DFT results

[PBEsol] 2H-silver nickelate in #194, neutral interstitial fluorine atom (F_i), 32-atom supercell, elemental reference states (remark: doubtful): defect formation energy = 1.5 eV
[N12] Pd8In2Bi in P4/mmm, neutral Bi interstitial, 33-atom cell, from the pure elements (remark: doubtful: it includes the strain energy of another functional's geometry): defect formation energy = 0.5 eV
[PET-OMat-S (machine-learned potential)] TaPd14Cu in #123, neutral copper-on-palladium antisite defect (CuPd) (site 3 of 5), 32-atom supercell, elemental reference states: defect formation energy = -0.1 eV
[PBEsol] YSc5AlN7 in #8, neutral scandium monovacancy (VSc) (site 3 of 5), 42-atom supercell, elemental reference states: defect formation energy = 9.5 eV